We ran LAK on r²SCAN geometries on an O atom (bonded to 1 In, 1 Ga and 1 Zn; 2.74 Å from the defect) at an O vacancy holding one H (charge +1; as H on metal; the missing O was bonded to 2 In and 2 Zn; nearest metals In at 1.9 Å, In at 2.4 Å, Zn at 2.8 Å, Zn at 2.8 Å and Zn at 3.0 Å) in amorphous InGaZnO$_4$ generated with a cooling rate of 270 K/ps (remark: such values missed their lab check; a learned potential made the glass) and found that its oxygen-17 quadrupolar coupling C_Q is 5.61 MHz.